Simulation summary

C3NO2Zr6 (C2/m, No. 12) was studied in r2SCAN, where its quadrupole coupling size (N) equals 0.407 MHz and its highest NQR line (N) equals 0.337 MHz.